First-principles data

According to LAK with a full core hole on r2SCAN geometries, the O atom (of those within 4 Å) whose 1s level changes most at an O vacancy (charge +2) in amorphous 10:1:1 indium-gallium-zinc oxide (remark: such values missed their lab check; a learned potential made the glass; some sites aren't minima in HSE06; some sites include a lasting rearrangement of the glass) has a shift of the centroid of the O K-edge absorption (relative to the same atom without the defect, mean over 16 sites) of -0.17 eV, a shift of the centroid of the O K-edge absorption (relative to the same atom without the defect, lowest of 16 sites) of -0.89 eV, a shift of the centroid of the O K-edge absorption (relative to the same atom without the defect, highest of 16 sites) of 0.44 eV, a scatter (1σ) of the shift of the centroid of the O K-edge absorption (over 16 sites) of 0.33 eV, a shift of the centroid of the O K-edge absorption (relative to the same atom without the defect, mean over the 3 sites where it's bonded to 3 In and 1 Zn) of -0.56 eV and a shift of the centroid of the O K-edge absorption (relative to the same atom without the defect, mean over the 6 sites where it's bonded to 4 In) of 0.00 eV.
At the r²SCAN level, a Zn atom (bonded to 4 O; 3.99 Å from the defect) at interstitial H (charge -1; as a hydroxyl; nearest metals Zn at 2.4 Å, Zn at 2.5 Å, In at 2.7 Å, Zn at 2.8 Å and Zn at 3.3 Å) in amorphous 1:1:2 indium-gallium-zinc oxide (remark: such values missed their lab check; a learned potential made the glass; metals trap two of the electrons, and in HSE06 such forms are almost never as stable as charge +1; includes a lasting rearrangement of the glass) shows a quadrupole coupling C_Q of ⁶⁷Zn of 18.3 MHz and a field-gradient asymmetry η of 0.30.
At the HISS level, a Si dangling bond (backed by three Si, a centre of the Pb family) near the interface of nitrided SiO2 on Si(110) (1.0 Å into the Si from interface 2, Fermi level at the VBM of Si, against H2 molecules) (remark: one site in one model; not checked against measurements) shows a formation energy from the H-passivated site (charge +1) of 1.07 eV, a formation energy from the H-passivated site (charge 0) of 1.21 eV and a formation energy from the H-passivated site (charge -1) of 2.46 eV.
At the transition-state theory on optB88-vdW//r2SCAN+rVV10 level, the reaction O-H* + Ru(tmm)(CO)3 → O-Ru(CO)3(tmm·H)* (Ru(tmm)(CO)3 = tricarbonyl(trimethylenemethane)ruthenium) on hydroxylated m-ZrO2(-111) with 4.5 bridging OH/nm² (1.33 nm² cell, gas at 10 Pa) (remark: r2SCAN+rVV10 missed its lab check on sticking probabilities; a lower path may exist; with estimated vibrations) shows a Arrhenius activation energy of the reaction from the adsorbed state (250 °C) of 0.89 eV, a log10 of the rate constant of the reaction from the adsorbed state in s⁻¹ (250 °C) of 4.5, a log10 of the reverse rate constant in s⁻¹ (250 °C) of 5.2 and a log10 of the forward rate per site in s⁻¹, ignoring the reverse reaction (250 °C) of -2.0.
According to scalar-relativistic Hartree-Fock, a two-atom system of uncharged B and K in free space (lowest electronic state found, relative to the separate atoms) (remark: not checked against measurements) has an interaction energy (0.7 Å apart) of 119.1 eV, an interaction energy (0.8 Å apart) of 75.76 eV, an interaction energy (0.9 Å apart) of 48.15 eV, an interaction energy (1 Å apart) of 31.15 eV, an interaction energy (1.1 Å apart) of 20.80 eV and an interaction energy (1.2 Å apart) of 14.46 eV.
At the ωB97M(2)//PBE0-D3(BJ) level, the gas-phase reaction NbF4(OH) → NbF4 + OH (remark: not checked against measurements) shows a bond dissociation enthalpy at 298 K of 422.5 kJ/mol.
According to r2SCAN+rVV10 on r2SCAN geometries, Ru interstitial in amorphous SiBCN with an H content of 8% (charge +1, Fermi level at mid-gap, mean over cells' lowest sites) (remark: not checked against measurements; the glass is a bond-switching model; the guest binds to a flaw of the glass in some cells; charge or spin leaves the guest in some cells; the glass settled further in some cells) has a solution energy (against bulk Ru) of 1.44 eV and a solution energy (against a free Ru atom) of -5.23 eV.
At the r²SCAN level, fcc Cu asymmetric 52.2° Σ75 GB (3 -4 0)/(2 -11 10) with Cl segregation (lowest arrangement found, 2.09 solute atoms per nm²) (remark: not checked against measurements; the solute changed the boundary's structure) shows a segregation energy from its most stable site in bulk Cu (negative if bound) (mean per solute atom) of -1.69 eV.
At the ωB97M-V/SMD//B3LYP-D4 level, the aqueous cleavage of the Si-O bond of Si(OSiH3)2(CH3)-OSiH3 (a cluster model of a low-k organosilicate) by HF with acetic acid (3 further explicit waters, etchant at 1 mol/L, its parts already together, associative path) (remark: this method missed its lab check) shows a gas-phase electronic part of the Gibbs energy barrier at 25 °C of 4.9 kJ/mol, a continuum solvation part of the Gibbs energy barrier at 25 °C of -3.7 kJ/mol, a zero-point part of the Gibbs energy barrier at 25 °C of 7.4 kJ/mol, a thermal enthalpy part of the Gibbs energy barrier at 25 °C of -2.8 kJ/mol and an entropic (-TΔS) part of the Gibbs energy barrier at 25 °C of 65.7 kJ/mol.
At the rev-vdW-DF2//r2SCAN+rVV10 level, the reaction O-Hf(MeCp)2(OMe)* → O-HfH(MeCp)2* + H2C=O (β-hydride elimination; following O-H* + Hf(MeCp)2Me(OMe) → O-Hf(MeCp)2(OMe)* + CH4; the grafted Hf is bonded to one O of the surface) on α-cristobalite SiO2(101) with 4.9 single Si-OH groups per nm² (1.63 nm² cell) (remark: not checked against measurements) shows a reaction energy (to the separated products) of 2.41 eV, a reaction energy (to the adsorbed products, before desorption) of 2.21 eV and a desorption energy of the gaseous product of 0.20 eV.
At the PBE0-D4//rev-vdW-DF2 level, solid Ga(tBu-dad)I2 (molecular crystal, space group P21, 2 formula units per primitive cell) (remark: the same calculation in rev-vdW-DF2 missed its lab check on differences between like compounds) shows a static sublimation energy (no vibrations) of 104.0 kJ/mol, a sublimation enthalpy at 298 K (estimated as the static energy minus 2RT) of 99.0 kJ/mol and a D4 dispersion part of the static sublimation energy of 102.5 kJ/mol.
According to B2GP-PLYP-D3(BJ)//ωB97X-D3(BJ), the gas-phase dissociative ionization e⁻ + Y(OMe) → Y⁺ + OCH3 + 2 e⁻ (remark: not checked against measurements; a ground state's spin is unsure) has a thermochemical threshold energy at 0 K of 11.39 eV.
At the r²SCAN level, an H atom (no metal; nearest O at 2.12 and 2.59 Å) with the most spin in its sphere at interstitial H (charge 0; as unbonded H; nearest metals Ga at 2.2 Å, Ga at 2.9 Å, Ga at 3.0 Å, Ga at 3.1 Å and Ga at 3.1 Å) in a-InGaO (In:Ga = 1:5) (remark: a learned potential made the glass; this form is never the stable one in HSE06) shows an isotropic ¹H hyperfine coupling of 1239 MHz, a principal ¹H hyperfine value (smallest in size) of 1234 MHz, a principal ¹H hyperfine value (middle in size) of 1238 MHz and a principal ¹H hyperfine value (largest in size) of 1244 MHz.
According to HSE06 on r2SCAN+rVV10 geometries, wurtzite GaN with 16.7% Ca and 16.7% Hf on the cation sublattice ((0001) film at -2% biaxial strain, one quasi-random Ga32Ca8Hf8N48 cell) (remark: this method missed its lab check) has a theoretical band gap (counting any defect levels) of 2.5 eV.
At the r2SCAN+rVV10 on rescaled rev-vdW-DF2 geometries level, S in place of one Ni atom 5.2 Å below the ferromagnetic Ni(100) surface (remark: the same calculation in rev-vdW-DF2 missed its lab check on pure metals) shows a substitution energy (S taken from gaseous H2S minus H2, Ni returned to ferromagnetic solid Ni) of 0.52 eV.
According to HISS, a nitrogen-on-oxygen substitution in monoclinic hafnium(IV) oxide (on the O site with 3 Hf neighbours at a mean 2.08 Å, net spin 0 μB at charge +1 and 1 μB at charge 0) (remark: one charge is never the lowest (negative U); a lower electronic state was found; one vibration describes it poorly; the host also self-traps holes; such barriers missed their lab check, and real ones can be far lower) has a classical capture barrier from the configuration-coordinate curves (hole capture at charge 0) of 0.08 eV.
At the r²SCAN level, an O atom (bonded to 1 In and 2 Zn; 3.80 Å from the defect) at interstitial H (charge +1; as a hydroxyl; nearest metals Zn at 2.4 Å, Zn at 2.5 Å, Zn at 2.6 Å, Zn at 2.6 Å and Zn at 2.7 Å) in amorphous In-Zn oxide (In:Zn = 1:5) (remark: such values missed their lab check; a learned potential made the glass; includes a lasting rearrangement of the glass) shows a quadrupole coupling C_Q of ¹⁷O of 3.56 MHz and a field-gradient asymmetry η of 0.58.
At the CCSD(T)//ωB97X-D3(BJ) level, the gas-phase DEA reaction PtS2 + e⁻ → PtS + S⁻ (remark: not checked against measurements) shows a thermochemical threshold energy at 0 K of 1.44 eV.
According to r2SCAN+rVV10 + harmonic transition-state theory on rescaled rev-vdW-DF2 geometries and vibrations, outward diffusion of O at the Pd(100) surface (1.6 O atoms/nm², from its most stable site up to 2.15 Å deep to that on the surface) has a log10 of the rate constant in s⁻¹ (200 °C) of 12.4, a log10 of the rate constant in s⁻¹ (300 °C) of 12.5 and a log10 of the rate constant in s⁻¹ (400 °C) of 12.6.
At the rev-vdW-DF2 level, the elementary step cyclo[C(C(C)(CH2))CCC(CH3)(O)CHCH]* -> cyclo[C(C(C)(CH))CCC(CH3)(O)CHCH]* + H* on the Ru(10-11) surface (remark: not checked against measurements) shows a reaction energy (each species adsorbed separately) of 0.09 eV.
At the r²SCAN level, an O atom (bonded to 2 In and 1 Ga; 2.71 Å from the defect) at an O vacancy holding two H (charge +2; as one H on metal and a hydroxyl; the missing O was bonded to 3 In; nearest metals In at 1.9 Å, In at 2.1 Å, In at 2.3 Å, In at 3.1 Å and Ga at 3.3 Å) in amorphous 2:1:1 indium-gallium-zinc oxide (remark: such values missed their lab check; a learned potential made the glass) shows a quadrupole coupling C_Q of ¹⁷O of 4.62 MHz and a field-gradient asymmetry η of 0.72.
At the ωB97X-D3(BJ) level, the silylation channel of the gas-phase MoCl5 + SiHCl3 reaction leading to Mo(SiCl3)Cl4 + HCl shows a Mo-Si distance (new bond in the first product) of 2.50 Å, a Mo-Si Mayer bond order (new bond in the first product) of 0.90, a Hirshfeld charge on the Mo in the first product of 0.51 e, a H-Cl distance (new bond in the second product) of 1.28 Å and a H-Cl Mayer bond order (new bond in the second product) of 0.99.
According to r2SCAN+rVV10, Ir(111) + 1.3 Br/nm² (adsorbed on the bare surface) (0.76 nm² cell) has a number of broken back bonds in the cell of 0.0.
According to r2SCAN-D4//ωB97X-D3(BJ), the gas-phase dissociative electron attachment e⁻ + 4-CF3C6H4NH2 → C7H6F2N (SMILES Nc1ccc([C](F)F)cc1) + F⁻ (parent molecule: 4-(trifluoromethyl)aniline) (remark: not checked against measurements) has a thermochemical threshold energy at 0 K of 1.62 eV.